{"formula": "bare (0001)-oriented β-Si3N4 surface", "case": "Cl atom (bonded to Si of the surface) of reacted SiCl4 (split into Cl3Si (on N and Si) and Cl (on Si)), θ = 0.67 nm⁻²", "xc": "HSE06 ΔSCF on r²SCAN+rVV10 geometries", "remark": "not checked against measurements; the surface is metastable, as it has a lower form; other products may be lower", "ΔBE(Cl 2p3/2) vs. Cl bonded to Si in SiCl4(g) [eV]": -1.78}